Simulation summary

ZnRuTeO6 in P42nm
functional: r2SCAN
m* of holes parallel to the (001) plane: 5.6 m_e
hole effective mass along [001]: 1.1 m_e

La4O3N2 in C2/m
functional: r2SCAN
effective mass of holes at an angle of 12° to [101]: 1.4 m_e
effective hole mass parallel to b: 2.4 m_e
effective mass of holes at an angle of 6° to [10−1]: 6.0 m_e